Computed values

Crystal, Case, Method, Remark, Calculated change in the band gap on doping (between the host-like band edges) [eV]
bulk ZnTe (F-43m) in which 1.56% of the zinc sites are occupied by gallium (impurity density 2.8×10²⁰ cm⁻³), "without spin-orbit coupling, r2SCAN+rVV10 cell size and shape kept as before doping, periodically spaced neutral dopants", TASK on r2SCAN geometries, not checked against measurements; other states lie between the host-like edges, 0.037
bulk InP (F-43m) in which 3.12% of the phosphorus sites are occupied by nitrogen (impurity density 6.1×10²⁰ cm⁻³), "without spin-orbit coupling, r2SCAN+rVV10 cell size and shape kept as before doping, periodically spaced neutral dopants", HSE06 on r2SCAN geometries, this method missed its lab check, -0.355
ZnTe (F-43m) with P on 1.56% of the Te sites (2.8×10²⁰ cm⁻³), "periodic array of neutral dopants, at the undoped r2SCAN+rVV10 lattice, no spin-orbit coupling", LAK on r2SCAN geometries, the same calculation in HSE06 missed its lab check, -0.023
"I-doped ZnO (P63mc, 1.39% of O sites substituted, 5.9×10²⁰ cm⁻³)", "regularly spaced neutral dopants, constrained to the pristine r2SCAN cell, no SO coupling", LAK on r2SCAN geometries, the same calculation in HSE06 missed its lab check, 0.022
"BP:C (F-43m, [C] = 2.7×10²¹ cm⁻³, 6.25% of the B sublattice)", "regularly spaced neutral dopants, constrained to the pristine r2SCAN cell, no SO coupling", HSE06 on r2SCAN geometries, this method missed its lab check, -0.127
"substitutionally Br-doped w-CdSe (P6₃mc), Br_Se at 2.78% site fraction of the Se sublattice, 4.9×10²⁰ cm⁻³", "without spin-orbit coupling, r2SCAN+rVV10 cell size and shape kept as before doping, periodically spaced neutral dopants", r²SCAN, the same calculation in HSE06 missed its lab check, -0.018
"Mo_Mg-doped MgZnO2 (Pmc2_1, 3.12% of Mg sites, 6.6×10^20 cm^-3)", "ordered alloy, periodic array of neutral dopants, at the undoped r2SCAN lattice, site symmetry 1, no spin-orbit coupling", TASK on r2SCAN geometries, "the same calculation in HSE06 missed its lab check; another form is close in energy, and other methods may prefer it; dopant states pin the Fermi level, so the carrier count is an estimate", -0.009
"GaSb:Sn (F-43m, [Sn] = 1.1×10²¹ cm⁻³, 6.25% of the Ga sublattice)", "without spin-orbit coupling, r2SCAN+rVV10 cell size and shape kept as before doping, periodically spaced neutral dopants", LAK on r2SCAN geometries, the same calculation in HSE06 missed its lab check, -0.031
Ta_Ti-doped TiO2 anatase (I41/amd) at 1.56% Ti-site occupancy (4.6×10^20 cm^-3), "regularly spaced neutral dopants, constrained to the pristine r2SCAN cell, no SO coupling", LAK on r2SCAN geometries, the same calculation in HSE06 missed its lab check, 0.035
ZnSe (F-43m) with Cl on 1.56% of the Se sites (3.4×10²⁰ cm⁻³), "periodic array of neutral dopants, at the undoped r2SCAN lattice, no spin-orbit coupling", r²SCAN, the same calculation in HSE06 missed its lab check, -0.029
InSb (F-43m) with Se on 3.12% of the Sb sites (4.5×10²⁰ cm⁻³), "periodic array of neutral dopants, at the undoped r2SCAN+rVV10 lattice, no spin-orbit coupling", TASK on r2SCAN geometries, the same calculation in HSE06 missed its lab check, -0.101
Si3Ge (P-4m2) with Pb on 6.25% of the Ge sites (7.5×10²⁰ cm⁻³), "ordered alloy, periodic array of neutral dopants, at the undoped r2SCAN lattice, no spin-orbit coupling", r²SCAN, the same calculation in HSE06 missed its lab check, -0.095
"W-substituted 2H-MoS2 (P63/mmc, 4.17% of Mo replaced, N_W = 7.7×10²⁰ cm⁻³)", "periodically doped bulk layered solid, neutral dopants, cell held at the pristine r2SCAN+rVV10 size and shape, no spin-orbit interaction", r2SCAN on r2SCAN+rVV10 geometries, the same calculation in HSE06 missed its lab check, 0.002
"Mo-substituted 2H-WS2 (P63/mmc, 4.17% of W replaced, N_Mo = 7.7×10²⁰ cm⁻³)", "periodically doped bulk layered solid, neutral dopants, cell held at the pristine r2SCAN+rVV10 size and shape, no spin-orbit interaction", TASK on r2SCAN+rVV10 geometries, the same calculation in HSE06 missed its lab check; other states lie between the host-like edges, 0.000
InP (F-43m) with Sc on 3.12% of the In sites (6.1×10²⁰ cm⁻³), "periodic array of neutral dopants, at the undoped r2SCAN+rVV10 lattice, no spin-orbit coupling", TASK on r2SCAN geometries, the same calculation in HSE06 missed its lab check, 0.128
In2O3 (Ia-3) with F on 1.04% of the O sites (4.8×10²⁰ cm⁻³), "periodic array of neutral dopants, at the undoped r2SCAN lattice, no spin-orbit coupling", r²SCAN, the same calculation in HSE06 missed its lab check, -0.028
Si3Ge (P-4m2) with In on 3.12% of the Ge sites (3.8×10²⁰ cm⁻³), "ordered alloy, periodic array of neutral dopants, at the undoped r2SCAN lattice, no spin-orbit coupling", LAK on r2SCAN geometries, the same calculation in HSE06 missed its lab check, -0.115
"Ru-substituted 2H-MoTe2 (P63/mmc, 4.17% of Mo replaced, N_Ru = 5.4×10²⁰ cm⁻³)", "bulk van der Waals crystal, ordered neutral dopants, lattice fixed at undoped-host r2SCAN+rVV10 values, mm2 (C2v) site, without spin-orbit coupling", LAK on r2SCAN+rVV10 geometries, "not checked against measurements; another form is close in energy, and other methods may prefer it; other states lie between the host-like edges", 0.068
bulk GaSb (F-43m) in which 3.12% of the antimony sites are occupied by tellurium (impurity density 5.5×10²⁰ cm⁻³), "without spin-orbit coupling, r2SCAN+rVV10 cell size and shape kept as before doping, periodically spaced neutral dopants", r²SCAN, the same calculation in HSE06 missed its lab check, -0.004
Si3Ge (P-4m2) with Tl on 2.08% of the Si sites (7.5×10²⁰ cm⁻³), "ordered alloy, periodic array of neutral dopants, site beside 2 Si and 2 Ge, at the undoped r2SCAN lattice, site symmetry mm2, no spin-orbit coupling", HSE06 on r2SCAN geometries, "this method missed its lab check; another form is close in energy, and other methods may prefer it", -0.190
2H-MoTe2 (P63/mmc) with W on 4.17% of the Mo sites (5.4×10²⁰ cm⁻³), "bulk layered crystal, periodic array of neutral dopants, at the undoped r2SCAN+rVV10 lattice, no spin-orbit coupling", HSE06 on r2SCAN+rVV10 geometries, this method missed its lab check, 0.004
Nb-doped α-Ga2O3 (R-3c) with 6.25% of the Ga sites substituted (2.6×10²¹ cm⁻³), "regularly spaced neutral dopants, constrained to the pristine r2SCAN cell, no SO coupling", TASK on r2SCAN geometries, the same calculation in HSE06 missed its lab check; other states lie between the host-like edges, 0.292
InGaZnO4 (R3m) with Mn on 11.1% of the In sites (1.4×10²¹ cm⁻³), "crystal with Ga and Zn in separate layers, periodic array of neutral dopants, at the undoped r2SCAN lattice, no spin-orbit coupling", LAK on r2SCAN geometries, not checked against measurements; other states lie between the host-like edges, 0.083
bulk AlP (F-43m) in which 1.56% of the aluminum sites are occupied by silicon (impurity density 3.8×10²⁰ cm⁻³), "regularly spaced neutral dopants, constrained to the pristine r2SCAN cell, no SO coupling", r²SCAN, the same calculation in HSE06 missed its lab check, -0.025
InAlP2 (P-4m2) with Si on 12.5% of the Al sites (1.4×10²¹ cm⁻³), "ordered alloy, periodic array of neutral dopants, at the undoped r2SCAN lattice, no spin-orbit coupling", LAK on r2SCAN geometries, the same calculation in HSE06 missed its lab check, -0.038
bulk ZnSe (F-43m) in which 1.56% of the selenium sites are occupied by phosphorus (impurity density 3.4×10²⁰ cm⁻³), "regularly spaced neutral dopants, constrained to the pristine r2SCAN cell, no SO coupling", TASK on r2SCAN geometries, the same calculation in HSE06 missed its lab check, -0.066
bulk GaSb (F-43m) in which 3.12% of the antimony sites are occupied by bismuth (impurity density 5.5×10²⁰ cm⁻³), "without spin-orbit coupling, r2SCAN+rVV10 cell size and shape kept as before doping, periodically spaced neutral dopants", TASK on r2SCAN geometries, the same calculation in HSE06 missed its lab check, -0.047
"wurtzite-structure CdSe (P6₃mc) with an Al concentration of 1.1×10²¹ cm⁻³, i.e. 6.25% of the Cd replaced", "without spin-orbit coupling, r2SCAN+rVV10 cell size and shape kept as before doping, periodically spaced neutral dopants", HSE06 on r2SCAN geometries, this method missed its lab check, -0.147
bulk BAs (F-43m) in which 1.56% of the arsenic sites are occupied by silicon (impurity density 5.7×10²⁰ cm⁻³), "regularly spaced neutral dopants, constrained to the pristine r2SCAN cell, no SO coupling", HSE06 on r2SCAN geometries, this method missed its lab check, -0.060
bulk InAs (F-43m) in which 1.56% of the arsenic sites are occupied by nitrogen (impurity density 2.8×10²⁰ cm⁻³), "without spin-orbit coupling, r2SCAN+rVV10 cell size and shape kept as before doping, periodically spaced neutral dopants", r²SCAN, the same calculation in HSE06 missed its lab check; the doped cell's gap is inverted; the doped cell is a semimetal, -0.169
diamond (Fd-3m) with As on 1.56% of the C sites (2.8×10²¹ cm⁻³), "periodic array of neutral dopants, at the undoped r2SCAN lattice, no spin-orbit coupling", LAK on r2SCAN geometries, the same calculation in HSE06 missed its lab check, -0.223
bulk CdTe (F-43m) in which 1.56% of the tellurium sites are occupied by nitrogen (impurity density 2.3×10²⁰ cm⁻³), "without spin-orbit coupling, r2SCAN+rVV10 cell size and shape kept as before doping, periodically spaced neutral dopants", LAK on r2SCAN geometries, the same calculation in HSE06 missed its lab check, -0.136